compound  symmetry  case  theory  remark  result
S substituted for Cu at the (211) twin boundary of the θ phase CuAl2  -  1.36 solute atoms per nm²  r²SCAN  not checked against measurements; may include another fault beside the boundary  most-stable-site segregation energy, bulk CuAl2 same-site reference, negative when bound -0.50 eV
the aqueous cleavage of the Si-O bond of Si(OSiH3)(OH)2-OH (a cluster model of SiO2) by HO2⁻ (keeping its O-O bond)  -  3 further explicit waters, etchant at 1 mol/L, associative path  LC-ωPBE-D3(BJ)/SMD//B3LYP-D4  this method missed its lab check  Gibbs free energy of the reactant complex relative to the separated reactants at 25 °C -16.2 kJ/mol; Gibbs energy of activation Δ‡G for TS1 measured from the isolated reactants (formation of the Si-O bond, 25 °C) 24.7 kJ/mol; relative Gibbs energy of the intermediate adduct (25 °C, separated reactants taken as zero) 9.4 kJ/mol; G(TS2) − G(separated reactants) for Si–O bond breaking with H transfer at 25 °C 60.8 kJ/mol; relative Gibbs energy of the post-reaction complex (25 °C, separated reactants as zero) 7.9 kJ/mol
diamond (carbon)  -  nearest-neighbor Be_C–N_C pair, charge 0, spin 1/2, about Cs symmetry, nucleus: Be with 1 N at 1.62 Å and 3 C at 1.64 to 1.77 Å, part of the defect, 1.77 Å from the atom with the most spin  DD-PBE0 on HSE06 geometries  -  A_iso(⁹Be) 2.33 MHz; axial hyperfine constant (A∥ − a_iso)/2 of the ⁹Be nucleus -3.76 MHz; e²qQ/h (⁹Be) -1.45 MHz; N↑ − N↓ in the atom's Voronoi cell 0.115 electrons
α-Al2O3  R-3c  Hf on Al's site, charge -1, no free-carrier scattering, 1e20 defects/cm³, averaged over directions  r2SCAN + T-matrix and Boltzmann transport  this method missed its lab check on dopants that give free carriers; may not be converged in the phonon mesh  lattice thermal conductivity at 300 K with defect scattering from the mass difference only 28.0 W/(m·K)